First-principles data

Compound; Space group; System; Theory; Remark; Result
α-quartz SiO2(0001) with 9.7 geminal silanols per nm², then modified (added HCl: 0.7 per nm²); -; recoil ejection of HCl from the surface, kick along the outward normal to the group HCl as a whole, which has no covalent bonds to the surface and whose Cl is outermost, 1.44 nm² cell at 0 K, one trajectory after a recoil of 0.4004 eV; r²SCAN molecular dynamics; -; "net spin moment inside the atomic spheres of the HCl at 37.3 fs 0.00 μB; net spin moment inside the atomic spheres of the HCl at 83.8 fs 0.00 μB; net spin moment inside the atomic spheres of the HCl at 157.3 fs 0.00 μB"
amorphous InGaZnO4 cooled from the melt at 270 K/ps; -; "In atom (bonded to 5 O; 1.83 Å from the defect) at an O vacancy (charge +2; the missing O was bonded to 3 In and 1 Zn; nearest metals In at 1.8 Å, Zn at 2.2 Å, In at 2.4 Å, In at 2.6 Å and Zn at 3.3 Å)"; HSE06 on r²SCAN geometries; "such values missed their lab check, which had only other elements; a learned potential made the glass; includes a lasting rearrangement of the glass"; indium-115 quadrupolar coupling C_Q 229 MHz
m-hafnium dioxide; -; (Al_Hf–V_O) defect complex, charge -1, on the O site with 4 Hf at 2.14 to 2.25 Å, atom: Hf with 6 O at 2.06 to 2.24 Å, 2.1 Å from the defect; HSE06 ΔSCF on r²SCAN geometries; "such values missed their lab check, which had only other elements; the frozen core may make Hf's shifts 10 to 20% too large"; Hf 4f core-level shift (CLS) referenced to the ideal bulk crystal -1.02 eV
cadmium(II) telluride (CdTe); No. 216; Al_Cd at the (111) CTB, rotational twin, charge state +1; DFT-r2SCAN; -; "net atomic charge of Al from Bader analysis, site nearest the fault plane 2.00 e; nearest-neighbour distance of Al at the site closest to the fault plane 2.668 Å; aluminum Bader net charge away from the fault (bulk-like site) 2.00 e; nearest-neighbor distance of Al far from the fault 2.661 Å"
beta-trisilicon tetranitride; -; (C_N–C_Si) defect complex, charge 0, Cs symmetry, atom: the defect's C nearest to C, with 1 C and 2 Si as neighbours; DFT-r2SCAN; -; "maximum eigenvalue of the atom's 3×3 on-site Hessian block (all other atoms frozen) 32.8 eV/Å²; self-force constant along the middle principal axis with the rest of the lattice frozen 31.9 eV/Å²; smallest eigenvalue of the on-site force-constant matrix with all other atoms held fixed 11.5 eV/Å²"
interstitial Mo in phosphosilicate glass, one P to every eight Si; -; 0 charge state, average over supercells; DD-PBE0 on r²SCAN geometries; "not checked against measurements; the glass is a bond-switching model; a lower path may be missing; an electronic state is unsure; a saddle is unconfirmed"; Em for migration 10 Å away from the lowest-energy site 3.63 eV
moly disilicide (MoSi2); No. 139; C11b phase, pure shear stress on the (013) plane in the [100] direction; RPBE; -; "Cauchy shear stress at 1.4% shear strain 2.63 GPa; Cauchy shear stress at 3.5% shear strain 6.53 GPa; Cauchy shear stress at 7% shear strain 12.7 GPa; Cauchy shear stress at 10.5% shear strain 18.2 GPa; Cauchy shear stress at 14% shear strain 22.7 GPa; Cauchy shear stress at 17.5% shear strain 25.8 GPa"
isolated Al⁰–Tl⁰ atom pair; -; lowest electronic state found, classical scattering, repulsive part of the potential, Al projectile on a stationary Tl target, lab-frame energy; scalar-relativistic r²SCAN; not checked against measurements; "nuclear contribution to the stopping cross section at 113 eV 96.4 eV Å²; nuclear contribution to the stopping cross section at 340 eV 178 eV Å²; nuclear contribution to the stopping cross section at 1132 eV 307 eV Å²; nuclear contribution to the stopping cross section at 3396 eV 461 eV Å²"
amorphous oxide with a metal composition of In:Ga:Zn = 3:1:1; -; "O atom (of a hydroxyl; neighbours In at 2.24 Å (which has 5 O), In at 2.33 Å (6 O), In at 2.37 Å (6 O), Zn at 2.49 Å (5 O); H at 0.972 Å; 0.97 Å from the defect) at interstitial H (charge +1; as a hydroxyl; nearest metals Zn at 2.5 Å, In at 2.7 Å, Zn at 2.7 Å, In at 2.8 Å and Zn at 2.8 Å)"; HSE06 on r²SCAN geometries; "such values missed their lab check; a learned potential made the glass"; "oxygen-17 quadrupolar coupling C_Q -6.89 MHz; asymmetry parameter η of the electric field gradient tensor 0.21"
baddeleyite (zirconium oxide); -; Fe_Zr center, charge +1, spin 5/2, about C1 symmetry, nucleus: O with 1 Fe at 1.80 Å and 2 Zr at 2.17 to 2.21 Å, 1.8 Å from the atom with the most spin; DD-PBE0 on HSE06 geometries; -; "isotropic ¹⁷O HFCC -5.76 MHz; A_dip(¹⁷O) (A∥ = A_iso + 2A_dip) -4.19 MHz; ¹⁷O CQ -4.78 MHz; spin-up minus spin-down electron count in the atom's Voronoi cell 0.147 electrons"
CH3C(CH)NC adsorbed on the Ni/Si termination of NiSi(111); -; -; rev-vdW-DF2; the surface itself rearranges; "net adsorbate charge (Bader partitioning of the electron density) -2.76 e; adsorbate-induced work function change, one adsorbate per 1.16 nm² -0.58 eV; maximum harmonic vibrational wavenumber of the adsorbate 3049 cm⁻¹"
cyclic C(C(C)(CH3))CHCHC(CH3)CHCH adsorbed on Ru(0001); -; -; rev-vdW-DF2; -; "net adsorbate charge (Bader partitioning of the electron density) -0.82 e; adsorbate-induced work function change, one adsorbate per 1.59 nm² -0.83 eV; maximum harmonic vibrational wavenumber of the adsorbate 3075 cm⁻¹"
amorphous oxide with a metal composition of In:Ga:Zn = 2:1:1; -; O atom (neighbours Ga at 1.82 Å (which has 4 O), In at 2.19 Å (6 O), In at 2.34 Å (6 O), In at 2.35 Å (5 O)), quenched structure 4, no defects, broadening of 1 eV, energy axis shifted so the ZnO peak matches experiment; LAK with a full core hole on r²SCAN geometries; "such values missed their lab check; a learned potential made the glass"; "O K-edge absorption onset at a cross section of 0.25 Mb 532.04 eV; center of mass of the O K-edge XAS spectrum between 528 and 548 eV 538.55 eV; 1st peak energy in O K-XANES (of 2 peaks) 535.4 eV; photon energy of O K-edge absorption peak 2 of 2 540.9 eV"
SiHN(CH3)2 adsorbed on Si-terminated Mo3Si(110); -; -; RPBE//rev-vdW-DF2; "the same calculation in rev-vdW-DF2 missed its lab check; some starts fell apart, so it may be short-lived"; energy of formation from CH4(g), NH3(g), SiH4(g) and H2(g) 1.63 eV
Cl-terminated Si(100)-(2×1), one Cl per surface dimer atom; -; reaction Cl* + SiH4 → H* + SiH3Cl, 1.18 nm² supercell; rev-vdW-DF2//r²SCAN+rVV10; not checked against measurements; energy of the separated products relative to the separated reactants 0.01 eV
molybdenum (Mo); -; (Mn_Mo–V_Mo) defect complex, in the lowest-lying minimum on its diffusion path; DFT-r2SCAN; -; "m_loc (solute) 3.4 μB; change in total magnetic moment due to the defect 3.0 μB"